{"formula": "Mg16IrAl12", "sg": "R3m, rhombohedral", "case": "193Ir Mössbauer parameters", "xc": "r2SCAN meta-GGA", "quadrupole splitting (QS) at the Ir site [mm/s]": -0.15}
{"formula": "Ag2Au", "sg": "I4/mmm, tetragonal", "case": "197Au Mössbauer parameters", "xc": "r2SCAN meta-GGA", "quadrupole splitting (QS) at the Au site [mm/s]": 0.54, "zz component of the Au electric-field-gradient tensor in its principal axis system [×10²¹ V/m²]": 5.06, "Au quadrupolar asymmetry parameter η_Q": 0.00}
{"formula": "Ir2HfAl", "sg": "I4/mmm, tetragonal", "case": "193Ir Mössbauer parameters", "xc": "r2SCAN meta-GGA", "quadrupole splitting (QS) at the Ir site [mm/s]": 1.61, "zz component of the Ir electric-field-gradient tensor in its principal axis system [×10²¹ V/m²]": 10.4, "Ir quadrupolar asymmetry parameter η_Q": 0.00}
{"formula": "SrAuGa3", "sg": "I4mm", "case": "197Au Mössbauer spectrum", "xc": "r2SCAN meta-GGA", "quadrupole splitting (QS) at the Au site [mm/s]": -0.98, "zz component of the Au electric-field-gradient tensor in its principal axis system [×10²¹ V/m²]": -9.20, "Au quadrupolar asymmetry parameter η_Q": 0.00}